Crystal & Case & Method & Remark & Desorption energy of the two gaseous products together [eV] \\
\hline
hydroxylated α-Al$_{2}$O$_{3}$(0001) surface (15.3 bridging OH/nm²) & etch step *Al + *OH + HF(g) + HF(g) → *Al-F + HF(g) + H2O(g) (HF turning OH into H2O, with a second HF as the proton's relay), surface area of 1.37 nm² per cell & rev-vdW-DF2//r2SCAN+rVV10 & not checked against measurements; a better way to the gas may need less; a surface atom is also pulled from its site & 1.99 \\